Relaxed structures from a DFT study of interstitial O at the As core of the perfect 60° dislocation in GaAs (F-43m)

They can include metastable forms and reference structures, such as a clean host or a free molecule. Learned potentials proposed many of the starting structures, and made any amorphous part.

The defect in the dipole's cell (As288Ga288O, charge +2), relaxed in r2SCAN:
577
Lattice="18.9511 -19.7375 -0.8986 22.6495 19.7375 0.508 0 0 16.0337" pbc="T T T"
As 24.833 -0.433 -0.213
As 23.025 -3.709 0.027
Ga 18.364 -2.88 0.015
Ga 25.332 -2.871 0.027
As 16.122 -3.752 0.095
As 20.632 -16.857 0.202
Ga 23.006 -16.018 0.203
As 23.182 -13.555 0.234
As 25.605 -10.277 0.238
Ga 20.929 -9.452 0.223
As 20.879 -6.991 0.168
As 27.96 -6.926 0.218
Ga 16.281 -6.199 0.22
Ga 23.187 -6.173 0.151
As 30.339 -3.44 0.196
Ga 16.118 -16.034 0.259
As 16.274 -13.58 0.317
Ga 25.544 -12.765 0.257
Ga 18.576 -12.74 0.259
As 18.625 -10.284 0.263
Ga 27.951 -9.444 0.286
Ga 30.301 -5.997 0.281
Ga 11.722 -2.932 0.263
Ga 14.073 -9.488 0.376
As 14.023 -7.06 0.379
As 11.787 -10.283 0.498
Ga 32.876 -2.74 0.494
Ga 9.517 -6.272 0.594
As 7.2 -6.992 0.697
As 9.519 -3.835 0.681
As 40.411 -0.435 0.656
As 33.499 -0.318 0.734
Ga 35.907 0.446 0.687
As 36.458 2.87 0.829
Ga 5.159 -2.859 0.854
Ga 34.444 7.045 0.95
As 5.716 -0.434 1.045
Ga 1.173 0.447 1.042
Ga 32.14 3.972 1.002
Ga 8.135 0.387 1.072
As 8.829 2.77 1.125
As 29.904 3.116 1.14
As 32.133 6.362 1.051
Ga 29.838 10.32 1.149
Ga 27.577 7.095 1.235
As 27.544 9.521 1.246
Ga 11.385 3.469 1.337
As 11.322 6.002 1.279
As 13.66 9.439 1.29
Ga 22.977 10.283 1.347
Ga 25.326 13.588 1.326
Ga 25.461 3.752 1.417
As 18.42 6.159 1.426
As 25.329 6.199 1.353
Ga 13.664 6.922 1.352
Ga 20.726 6.989 1.411
As 20.673 9.447 1.379
Ga 16.006 10.269 1.358
As 23.024 12.74 1.372
As 16.062 12.756 1.358
Ga 18.422 13.555 1.395
As 25.494 16.044 1.4
As 16.297 2.844 1.519
As 23.227 2.866 1.518
Ga 18.597 3.701 1.521
As 18.614 16.02 1.453
Ga 20.985 16.864 1.457
Ga 16.774 0.418 1.729
Ga 23.638 0.427 1.75
As 14.561 -0.557 1.772
As 21.38 -0.436 1.778
As 28.277 -0.359 1.781
As 19.535 -3.714 2.04
Ga 21.812 -2.877 2.003
As 26.61 -3.659 2.076
Ga 14.99 -2.976 2.113
Ga 28.954 -2.772 2.129
Ga 30.269 0.908 2.061
As 17.194 -16.881 2.249
Ga 19.526 -16.018 2.214
Ga 22.033 -12.73 2.239
As 22.092 -10.266 2.23
Ga 24.423 -9.454 2.232
As 17.428 -7.009 2.228
As 24.392 -6.979 2.171
Ga 19.708 -6.171 2.165
Ga 26.72 -6.14 2.198
As 19.706 -13.561 2.256
Ga 15.18 -12.728 2.335
As 29.12 -10.324 2.309
Ga 17.486 -9.458 2.271
As 31.477 -6.893 2.316
As 12.747 -3.772 2.321
As 15.203 -10.292 2.364
Ga 12.86 -6.219 2.365
Ga 10.638 -9.498 2.513
Ga 33.854 -6.125 2.457
As 34.012 -3.64 2.504
As 10.613 -7.086 2.569
Ga 36.445 -2.862 2.563
Ga 6.08 -6.2 2.73
As 36.962 -0.431 2.679
Ga 39.34 0.423 2.668
As 6.169 -3.766 2.825
Ga 8.46 -3.054 2.768
Ga 32.569 0.733 2.78
Ga 35.461 3.793 2.852
As 35.539 6.217 2.932
As 2.272 -0.413 3.026
As 33.172 3.089 2.974
As 9.087 -0.703 3.052
Ga 4.648 0.441 3.058
As 5.199 2.866 3.095
Ga 7.643 3.625 3.139
Ga 31 7.127 3.076
As 30.969 9.534 3.13
Ga 28.767 3.912 3.162
As 7.757 6.111 3.165
As 28.724 6.321 3.221
Ga 10.136 6.888 3.26
As 24.12 9.462 3.342
Ga 12.489 10.315 3.273
Ga 26.401 10.313 3.266
As 26.432 12.75 3.309
As 12.7 2.731 3.381
As 26.606 2.917 3.427
As 14.893 6.132 3.381
As 21.894 6.166 3.42
Ga 17.223 6.975 3.416
Ga 24.173 7.013 3.361
As 17.185 9.448 3.372
Ga 19.514 10.267 3.383
As 19.571 12.732 3.396
Ga 21.899 13.566 3.386
As 22.093 16.025 3.447
Ga 24.425 16.892 3.422
Ga 15.025 3.656 3.473
Ga 22.062 3.712 3.508
Ga 13.194 0.287 3.58
As 19.789 2.863 3.551
Ga 27.053 0.501 3.734
As 17.935 -0.438 3.779
As 24.832 -0.432 3.798
Ga 20.195 0.42 3.752
As 23.025 -3.707 4.036
Ga 18.363 -2.877 4.026
Ga 25.332 -2.869 4.037
As 16.128 -3.762 4.133
As 20.639 -16.858 4.206
Ga 23.015 -16.022 4.204
As 23.185 -13.558 4.241
As 25.607 -10.278 4.246
Ga 20.928 -9.449 4.231
As 20.879 -6.989 4.177
As 27.96 -6.927 4.226
Ga 16.278 -6.204 4.238
Ga 23.187 -6.171 4.159
As 30.338 -3.441 4.203
Ga 16.116 -16.033 4.264
As 16.274 -13.579 4.323
Ga 25.548 -12.767 4.265
Ga 18.575 -12.736 4.266
As 18.624 -10.279 4.271
Ga 27.953 -9.445 4.293
Ga 30.302 -5.997 4.29
Ga 14.063 -9.461 4.368
As 14.005 -7.027 4.357
Ga 11.653 -3.011 4.388
As 11.154 -0.641 4.394
As 11.782 -10.27 4.496
Ga 32.873 -2.741 4.501
Ga 9.469 -6.358 4.608
As 7.161 -7.042 4.713
As 9.476 -3.972 4.715
As 40.423 -0.434 4.658
As 33.493 -0.318 4.741
Ga 35.9 0.447 4.691
As 36.457 2.87 4.835
Ga 5.17 -2.853 4.859
Ga 1.193 0.445 5.036
Ga 8.151 0.357 5.049
Ga 32.141 3.976 5.008
Ga 34.443 7.055 4.952
As 5.728 -0.439 5.055
As 8.83 2.759 5.148
As 29.906 3.117 5.147
As 32.133 6.367 5.056
Ga 27.567 7.08 5.243
Ga 29.815 10.285 5.158
Ga 11.363 3.471 5.326
As 11.321 6.009 5.288
As 13.661 9.445 5.299
As 27.525 9.501 5.255
Ga 25.333 13.591 5.332
Ga 25.457 3.746 5.426
As 18.417 6.158 5.433
As 25.32 6.191 5.361
Ga 13.66 6.93 5.359
Ga 20.724 6.988 5.42
As 20.675 9.447 5.386
Ga 16.007 10.273 5.367
Ga 22.979 10.284 5.354
As 23.03 12.741 5.378
As 16.063 12.759 5.366
Ga 18.423 13.558 5.402
As 25.505 16.044 5.406
As 16.273 2.846 5.516
As 23.223 2.862 5.528
Ga 18.578 3.697 5.527
As 18.617 16.022 5.459
Ga 20.989 16.866 5.461
As 14.463 -0.522 5.664
Ga 16.7 0.404 5.728
As 21.379 -0.438 5.794
As 28.28 -0.359 5.789
Ga 23.637 0.424 5.763
Ga 21.81 -2.88 6.013
As 19.532 -3.714 6.051
As 26.612 -3.661 6.084
Ga 14.941 -2.926 6.103
Ga 28.956 -2.773 6.138
Ga 30.271 0.91 6.07
Ga 19.525 -16.016 6.214
Ga 22.032 -12.728 6.242
As 22.093 -10.265 6.236
Ga 24.424 -9.454 6.238
As 17.426 -7.013 6.241
As 24.393 -6.979 6.178
Ga 19.706 -6.171 6.173
Ga 26.721 -6.142 6.207
As 17.193 -16.881 6.253
As 19.705 -13.559 6.261
Ga 15.178 -12.724 6.335
As 29.119 -10.323 6.32
Ga 17.484 -9.461 6.281
As 31.476 -6.893 6.325
As 15.197 -10.286 6.356
Ga 12.87 -6.273 6.393
As 12.757 -3.858 6.366
Ga 10.636 -9.52 6.527
Ga 33.853 -6.124 6.465
As 34.01 -3.639 6.511
As 10.611 -7.118 6.581
Ga 36.442 -2.862 6.568
Ga 6.068 -6.209 6.741
As 36.955 -0.43 6.681
Ga 39.33 0.425 6.661
As 6.156 -3.775 6.837
Ga 8.454 -3.088 6.767
Ga 32.571 0.733 6.79
Ga 35.461 3.794 6.858
As 35.538 6.219 6.934
As 2.267 -0.413 7.033
Ga 4.646 0.439 7.05
As 33.173 3.089 6.98
As 9.057 -0.723 7.094
As 5.196 2.865 7.104
Ga 7.638 3.624 7.142
Ga 30.998 7.115 7.085
As 30.964 9.518 7.139
Ga 28.766 3.906 7.17
As 7.757 6.111 7.177
As 28.72 6.314 7.229
Ga 10.135 6.89 7.267
Ga 12.489 10.316 7.282
Ga 26.394 10.305 7.275
As 26.422 12.742 7.32
As 12.676 2.715 7.373
As 26.605 2.913 7.435
As 14.886 6.126 7.388
As 21.889 6.16 7.428
Ga 17.217 6.97 7.423
Ga 24.167 7.008 7.37
As 17.183 9.444 7.379
As 24.114 9.457 7.351
Ga 19.513 10.265 7.39
As 19.57 12.73 7.402
Ga 21.898 13.564 7.391
Ga 24.423 16.891 7.423
Ga 13.15 0.261 7.543
Ga 15.002 3.647 7.473
Ga 22.053 3.706 7.516
As 22.091 16.023 7.452
As 19.778 2.859 7.555
Ga 27.055 0.498 7.742
As 17.904 -0.442 7.773
As 24.835 -0.435 7.806
Ga 20.171 0.415 7.756
As 23.028 -3.71 8.043
Ga 18.348 -2.878 8.032
Ga 25.334 -2.872 8.044
As 16.105 -3.746 8.12
As 20.63 -16.857 8.209
Ga 23.005 -16.011 8.203
As 23.181 -13.551 8.246
Ga 20.927 -9.453 8.238
As 20.879 -6.992 8.184
As 27.961 -6.929 8.237
Ga 16.271 -6.194 8.242
Ga 23.187 -6.174 8.166
As 30.34 -3.441 8.213
Ga 16.117 -16.032 8.27
As 16.271 -13.576 8.327
Ga 25.545 -12.764 8.271
Ga 18.575 -12.741 8.274
As 18.624 -10.286 8.278
As 25.606 -10.277 8.255
Ga 27.954 -9.448 8.305
Ga 30.302 -5.998 8.299
Ga 14.072 -9.495 8.381
As 14.019 -7.073 8.373
Ga 11.642 -3.038 8.384
As 11.13 -0.671 8.436
As 11.785 -10.292 8.506
Ga 32.876 -2.74 8.51
Ga 9.464 -6.385 8.613
As 7.154 -7.057 8.719
As 9.468 -3.999 8.72
As 40.394 -0.435 8.654
As 33.5 -0.317 8.75
Ga 35.908 0.448 8.701
As 36.457 2.873 8.843
Ga 5.145 -2.862 8.86
Ga 1.148 0.451 9.018
Ga 32.14 3.968 9.017
Ga 34.444 7.039 8.962
As 5.685 -0.444 9.069
Ga 8.107 0.344 9.057
As 32.132 6.357 9.065
As 8.81 2.742 9.159
As 29.906 3.107 9.155
Ga 29.81 10.271 9.165
Ga 11.34 3.453 9.317
As 11.316 5.996 9.298
Ga 27.564 7.072 9.251
As 13.658 9.439 9.308
As 27.519 9.492 9.263
Ga 25.321 13.583 9.339
Ga 25.454 3.741 9.433
As 18.41 6.15 9.44
As 25.317 6.186 9.369
Ga 13.656 6.921 9.367
Ga 20.718 6.982 9.428
As 20.669 9.442 9.394
Ga 16.004 10.269 9.374
Ga 22.972 10.278 9.362
As 23.02 12.735 9.387
As 16.061 12.756 9.374
Ga 18.419 13.555 9.409
As 25.485 16.037 9.413
As 16.261 2.835 9.518
As 23.22 2.858 9.533
Ga 18.569 3.688 9.534
As 18.61 16.019 9.464
Ga 20.978 16.863 9.462
As 14.427 -0.534 9.675
Ga 16.68 0.391 9.731
As 21.376 -0.442 9.792
As 28.28 -0.362 9.798
Ga 23.634 0.421 9.766
Ga 21.811 -2.883 10.017
As 19.534 -3.718 10.05
As 26.612 -3.662 10.092
Ga 14.948 -2.931 10.114
Ga 28.956 -2.775 10.146
Ga 30.273 0.903 10.085
Ga 19.525 -16.021 10.224
As 22.091 -10.267 10.245
Ga 24.421 -9.454 10.247
As 17.427 -7.015 10.24
As 24.392 -6.98 10.187
Ga 19.707 -6.174 10.18
Ga 26.72 -6.142 10.215
As 17.192 -16.88 10.262
As 19.704 -13.563 10.271
Ga 15.18 -12.733 10.35
Ga 22.031 -12.731 10.253
As 29.119 -10.334 10.332
Ga 17.485 -9.464 10.286
As 31.476 -6.897 10.335
As 12.771 -3.902 10.342
As 15.201 -10.298 10.374
Ga 12.875 -6.316 10.394
Ga 10.637 -9.544 10.534
Ga 33.853 -6.127 10.475
As 34.011 -3.641 10.521
As 10.61 -7.144 10.583
Ga 36.445 -2.863 10.578
Ga 6.056 -6.231 10.745
Ga 8.419 -3.136 10.749
As 36.962 -0.431 10.694
Ga 39.34 0.424 10.679
As 6.123 -3.796 10.84
Ga 32.574 0.732 10.799
Ga 35.462 3.792 10.87
As 35.538 6.215 10.949
As 2.187 -0.413 11.018
Ga 4.52 0.466 10.996
As 33.172 3.088 10.992
As 8.902 -0.749 11.145
As 5.174 2.869 11.104
Ga 7.625 3.626 11.144
Ga 30.996 7.106 11.093
As 30.961 9.508 11.145
Ga 28.765 3.899 11.177
As 7.75 6.11 11.185
As 28.718 6.306 11.236
Ga 10.132 6.873 11.278
Ga 12.487 10.309 11.292
Ga 26.387 10.296 11.283
As 26.41 12.732 11.328
As 12.669 2.733 11.402
As 26.603 2.909 11.442
As 14.883 6.12 11.398
As 21.886 6.157 11.436
Ga 17.216 6.965 11.432
Ga 24.165 7.003 11.377
As 17.179 9.439 11.388
As 24.108 9.451 11.359
Ga 19.509 10.26 11.399
As 19.563 12.725 11.411
Ga 21.889 13.56 11.399
Ga 24.396 16.884 11.424
Ga 15.022 3.645 11.49
Ga 22.053 3.703 11.522
As 22.072 16.019 11.458
Ga 13.249 0.339 11.608
As 19.778 2.857 11.561
Ga 27.052 0.494 11.749
As 17.917 -0.447 11.766
As 24.832 -0.437 11.811
Ga 20.18 0.414 11.756
Ga 18.366 -2.88 12.034
As 16.131 -3.764 12.109
As 23.025 -3.711 12.051
Ga 25.332 -2.873 12.052
As 20.63 -16.858 12.223
Ga 23.002 -16.02 12.217
Ga 20.927 -9.453 12.248
As 20.879 -6.993 12.192
As 27.96 -6.928 12.244
Ga 16.281 -6.21 12.246
Ga 23.187 -6.174 12.175
As 30.339 -3.442 12.221
As 11.154 -0.848 12.195
Ga 16.118 -16.035 12.283
As 16.273 -13.581 12.341
As 23.18 -13.557 12.257
Ga 25.542 -12.763 12.281
Ga 18.576 -12.741 12.283
As 18.624 -10.285 12.287
As 25.604 -10.276 12.263
Ga 27.952 -9.447 12.311
Ga 30.301 -5.998 12.307
Ga 14.073 -9.497 12.395
As 14.024 -7.072 12.388
Ga 11.651 -3.233 12.382
As 11.784 -10.285 12.524
Ga 32.876 -2.741 12.519
Ga 9.457 -6.438 12.616
As 7.14 -7.074 12.726
As 9.435 -4.05 12.7
As 40.409 -0.436 12.678
Ga 35.908 0.446 12.711
As 33.5 -0.319 12.76
Ga 5.112 -2.872 12.855
As 36.458 2.87 12.854
As 5.492 -0.424 13.01
Ga 7.809 0.377 13.016
Ga 32.14 3.971 13.028
Ga 34.443 7.043 12.976
Ga 1.171 0.447 13.058
As 32.131 6.361 13.077
As 8.769 2.708 13.163
As 29.904 3.113 13.167
Ga 29.805 10.256 13.171
As 11.314 5.979 13.32
Ga 27.562 7.066 13.258
As 13.656 9.43 13.319
As 27.514 9.485 13.271
Ga 25.313 13.579 13.347
Ga 11.374 3.428 13.391
Ga 25.454 3.739 13.44
As 18.414 6.151 13.449
As 25.315 6.183 13.377
Ga 13.657 6.909 13.383
Ga 20.721 6.982 13.437
As 20.668 9.441 13.403
Ga 16.002 10.263 13.385
Ga 22.972 10.276 13.372
As 23.013 12.733 13.395
As 16.06 12.752 13.384
Ga 18.419 13.553 13.42
As 25.459 16.033 13.417
As 16.276 2.838 13.536
As 23.22 2.857 13.541
Ga 18.582 3.692 13.544
As 18.612 16.018 13.477
Ga 20.982 16.863 13.479
As 14.485 -0.531 13.692
Ga 16.732 0.403 13.728
As 21.378 -0.442 13.798
As 28.279 -0.36 13.806
Ga 23.635 0.42 13.773
Ga 21.812 -2.883 14.026
As 19.534 -3.717 14.063
As 26.611 -3.661 14.1
Ga 14.993 -2.938 14.088
Ga 30.271 0.907 14.09
Ga 19.526 -16.019 14.238
As 24.392 -6.979 14.196
Ga 19.709 -6.174 14.189
Ga 26.72 -6.141 14.223
Ga 28.955 -2.773 14.154
As 17.194 -16.882 14.274
As 19.704 -13.562 14.281
Ga 22.032 -12.732 14.263
As 22.092 -10.268 14.255
As 29.117 -10.326 14.337
Ga 17.487 -9.465 14.297
Ga 24.421 -9.454 14.256
As 17.43 -7.016 14.252
As 31.476 -6.895 14.342
Ga 15.181 -12.732 14.361
As 15.202 -10.295 14.389
Ga 12.885 -6.32 14.416
As 12.817 -3.896 14.362
Ga 33.853 -6.126 14.483
As 34.011 -3.641 14.53
As 10.782 -0.013 14.549
Ga 10.637 -9.523 14.554
As 10.615 -7.115 14.606
Ga 36.445 -2.863 14.589
Ga 8.38 -3.213 14.721
As 36.962 -0.431 14.705
Ga 39.339 0.423 14.693
Ga 6.042 -6.244 14.752
As 6.083 -3.813 14.838
Ga 32.572 0.732 14.808
Ga 35.462 3.791 14.879
As 8.592 -0.784 14.987
As 33.173 3.088 15.001
As 35.539 6.214 14.958
As 2.237 -0.413 15.064
Ga 4.598 0.455 15.098
As 5.179 2.871 15.124
Ga 30.998 7.117 15.106
Ga 7.619 3.627 15.154
Ga 28.765 3.908 15.188
As 7.75 6.112 15.191
As 28.721 6.316 15.246
As 30.965 9.522 15.157
Ga 10.13 6.886 15.286
Ga 12.488 10.312 15.299
Ga 26.387 10.292 15.293
As 26.4 12.725 15.336
As 14.881 6.097 15.409
As 21.89 6.159 15.445
Ga 17.214 6.956 15.441
Ga 24.168 7.003 15.387
As 17.178 9.433 15.397
As 24.109 9.45 15.369
Ga 19.508 10.259 15.408
As 19.565 12.725 15.421
Ga 21.893 13.561 15.411
Ga 24.411 16.888 15.449
As 12.706 2.602 15.467
As 26.604 2.914 15.452
Ga 15.021 3.612 15.517
Ga 22.06 3.706 15.531
As 22.082 16.021 15.474
As 19.786 2.86 15.571
O 11.808 -1.009 15.751
As 17.927 -0.443 15.782
Ga 13.42 0.149 15.767
Ga 20.19 0.417 15.765
Ga 27.052 0.499 15.758
